Calculated properties

Compound & Case & Functional & Remark & Result \\
\hline
otherwise H-terminated Si(001)-2×1 & band of the wag of SiH2 bonded to two Si (mixed with the twist of SiH2 bonded to two Si; one mode per cell) at the reacting site after the step Si2H6(g) → Si2H5* + H* (at the two atoms of one dimer (bare Si and bare Si)), 2.4 nm² cell & PBEsol & not checked against measurements; the product may have lower forms; rough, from few k-points & infrared intensity (per cell, summed over both in-plane directions) 190 km/mol \\
a-SiO$_2$ with 4.1 surface OH sites per nm² & band of the O-H stretch of hydrogen-bonded OH bonded to Si (the 3rd highest in wavenumber of 3 such; one mode per cell) at the reacting site before the step O-H* + HfCl4 → O-HfCl3* + HCl, 1.5 nm² cell & PBEsol & not checked against measurements; one small patch, and a learned potential made the glass & infrared intensity (per cell, field normal to the surface) 22 km/mol \\